We ran r²SCAN+rVV10 on Zn$_{3}$HfS$_{5}$ [Pnma] and found that its atomic volume is 20.1 Å³/atom.

We ran r²SCAN+U on Fe$_{2}$W$_{3}$O$_{12}$ [Pc] and found that its atomic volume is 13.9 Å³/atom.

When Cd2AsSe4F [P21] is calculated with r²SCAN+rVV10, the atomic volume is 25.1 Å³/atom.

We ran r²SCAN+rVV10 on CuCo$_{2}$Se$_{3}$ [P2$_{1}$/m] and found that its atomic volume is 16.4 Å³/atom.

We ran r²SCAN+rVV10 on Sc$_{2}$TaS$_{5}$ [P$\bar{1}$] and found that its atomic volume is 20.7 Å³/atom.

When LaMg$_{3}$InAs$_{4}$ [P3m1] is calculated with r²SCAN+rVV10, the atomic volume is 24.6 Å³/atom.

When YCr [Pbcm] is calculated with r2SCAN, the atomic volume is 23.5 Å³/atom.

When Ba3HfSe5 [P4/ncc] is calculated with r2SCAN, the atomic volume is 32.5 Å³/atom.